formula	space group	theory	result
HfZrO4	P21212	DFT-r2SCAN	highest piezoelectric coupling k² for thickness-longitudinal vibration 0.1 %; maximum longitudinal piezoelectric strain coefficient 1.5 pC/N; maximum longitudinal piezoelectric constant e_33 0.21 C/m2; maximum effective transverse piezoelectric coefficient e31,f 0.23 C/m2; g_33,max 6.9 mV m/N; largest ratio of the squared effective piezoelectric coefficient e31,f to the absolute permittivity 0.2 GPa
hexagonal BN	P-6m2	a calculation of effective masses (r²SCAN on HSE06's structure, without spin-orbit coupling)	hole effective mass in the lightest direction 0.68 mₑ; hole effective mass in the heaviest direction 8.04 mₑ; energy separation to the next band at the valence band maximum 3.00 eV; smallest r2SCAN-calculated vertical energy difference between the electron band and the next band near the CB edge 5.00 eV; minimum energy spacing between the highest and second-highest valence bands near the band edge 3.00 eV